Computed values

Q: What does rVV10 give for a 2D sheet of rhodium nickel selenide RhNi3Se8 (P-3m1, No. 164) (1L)?
A: The E_form is -0.12 eV/atom.

Q: What does GGA-PBEsol give for cobalt on the copper site in La-Ni-Cu compound LaNi3Cu2 (P6/mmm, No. 191) (1/12 substitution)?
A: The density of states within about 0.4 eV of the Fermi energy is 0.779 states/eV per atom, the spin polarization P close to the Fermi level is -9.41 %, the total spin moment ms of the cell is 1.312 μB and the maximum site-projected spin moment is 0.772 μB.

Task: estimate the SG4 result for a neutral Nb interstitial in KBa3Nb4O12 (P4/mmm) (40-atom cell).
Answer: density of states within about 0.4 eV of the Fermi energy 0.304 states/eV per atom

Q: What does optB86b-vdW give for the Mg-Au-Ga compound MgAu2Ga (P6_3/mmc, No. 194)?
A: The density of states within about 0.4 eV of the Fermi energy is 0.220 states/eV per atom.

Q: What does HISS give for a neutral native titanium interstitial in Hf-Ti-Ga compound HfTi3Ga2 (Pmc2_1, No. 26) (cell size N_atoms = 24)?
A: The density of states within about 0.4 eV of the Fermi energy is 0.545 states/eV per atom.

Q: What does GGA-PBEsol give for Sr2Pd4As3Sb (P-4m2, No. 115)?
A: The density of states within about 0.4 eV of the Fermi energy is 0.493 states/eV per atom.

Task: estimate the r2SCAN+SOC result for the (10-10) surface of ruthenium aluminum silicide RuAl6Si2 (P-62m, No. 189) (17.5 Å thick film).
Answer: density of states within about 0.2 eV of the Fermi energy 0.216 states/eV per atom

Task: estimate the HSE result for the Th2N2Se(11-20) surface (P-3m1, No. 164) (8.0 Å thick film).
Answer: VBM depth below vacuum 4.46 eV

Q: What does r2SCANh give for Lu substituting for Y (6-fold site) in Y7CoI12 (R-3) (14.3% Lu)?
A: The computed maximum bandgap in the neighbourhood of the Fermi energy is 1.495 eV and the computed ε(lowest unoccupied) − ε(highest occupied) is 1.023 eV.

Q: What does PBEsol+DMFT give for a 2D sheet of titanium sulfide TiS5 (Cmcm, No. 63) (1L)?
A: The maximum long-time d-shell magnetic moment in the paramagnetic phase is 0.000 μB and the largest equal-time local magnetic moment of any d shell is 1.486 μB.

Q: What does r²SCAN give for strontium on the calcium site in Ca-La-In compound Ca2LaIn9 (P4/mmm, No. 123) (1/4 substitution)?
A: The energy of substitution is 0.13 eV.

Task: estimate the HSE result for the (110) surface of La-Pd-Al compound La2PdAl2 (C2/m, No. 12) (8.4 Å thick film).
Answer: WF 3.27 eV

Q: What does r²SCAN give for SrPb3Cu2O6 (C2)?
A: The mean atomic volume is 14.9 Å3/atom.

Task: estimate the PBEsol+DMFT result for Li substituting for Al in TaCo2Al (Fm-3m) (1 in 8).
Answer: maximum long-time d-shell magnetic moment in the paramagnetic phase 0.483 μB and largest equal-time local magnetic moment of any d shell 1.454 μB

Q: What does DFT-LDA give for the W-Cr compound WCr (P4/nmm, No. 129) (remark: doubtful: it includes the strain energy of another functional's geometry)?
A: The E_form is 0.12 eV/atom.

Q: What does GGA-PBEsol give for cadmium on the scandium site in Sc-Ta-Al compound ScTa2Al4 (I4/mmm, No. 139) (1/4 substitution)?
A: The density of states within about 0.4 eV of the Fermi energy is 0.472 states/eV per atom.